formula & space group & system & functional & result \\
\hline
La2Ru3RhGe4 & #115 & Ru-99 Moessbauer spectrometry & r2SCAN & mean isomer shift against Ru metal -0.46 mm/s \\
Ba7Sb3O2 & #139 & - & r²SCAN+rVV10 & electrons per atom (filled shells, O 2p) 5.3; band centre from the Fermi level (filled shells, O 2p) -4.37 eV \\
Cs3PmNb2O8 & P-3m1 & - & r2SCAN & volume 21.2 Å³/atom \\
Ni9CuGe2 & #123 & - & r2SCAN & resistivity times mean free path along worst axis 15.9 ×10⁻¹⁶ Ω m²; spin polarisation of current 10 % \\